Within RPBE ΔSCF on r²SCAN+rVV10 geometries, a surface Ta atom (bonded to 5 N, and to N of the adsorbate; 0.5 Å below the adsorbate-free surface's top heavy atom; one of 3 alike) beside intact adsorbed Hf(NEtMe)4 on clean (100) facet of the cubic polymorph of TaN (distorted structure) (areal coverage of 0.65 per square nanometer) (remark: its lab check passed, but had no case like this; the thin slab distorts; the surface is metastable, as it has a lower form; the slab is probably too thin, so it may be 0.4 eV off; its calibration, in a metal, may not carry over) is found to have an E_B(Ta 4f7/2) (E_F = 0, calibrated to one experimental line) of 23.82 eV.
A surface Ta atom (bonded to 10 Ta, and to 2 Cl of the adsorbate; 0.1 Å above the adsorbate-free surface's top heavy atom) beside the adsorbed product of the step WCl5 → WCl4* + Cl* on bare Ta(110) (coverage 0.81 per nm²) was studied in r²SCAN ΔSCF on r²SCAN+rVV10 geometries (remark: its lab check passed, but had no case like this; the product may have lower forms), where its E_B(Ta 4f7/2) (E_F = 0, calibrated to one experimental line) equals 22.20 eV, its Ta 4f7/2 binding energy shift relative to the substrate peak equals 0.64 eV, its Ta 4f7/2 BE shift from the substrate line (initial-state part only) equals 0.73 eV and its final-state relaxation term in BE(Ta 4f7/2) − BE(substrate Ta 4f7/2) equals -0.09 eV.